Simulation summary

We ran r2SCAN on r2SCAN+rVV10 geometries on a surface Zn atom (bonded to 2 O and 2 F, and to O of the adsorbate; 2.6 Å below the adsorbate-free surface's top heavy atom) beside reacted hexafluoroacetylacetone (enol) (split into C5HF6O2 (on Zn) and H (on O)) on wurtzite ZnO(10$\bar{1}$0) bearing 11.9 F per nm² after fluorination (adsorption density 0.75 nm⁻²) (remark: the surface is metastable, as it has a lower form; other products may be lower) and found that its ground-state Bader charge of Zn is 1.40 e and its Bader atomic charge q(Zn) in the core-hole final state, hole charge counted is 2.01 e.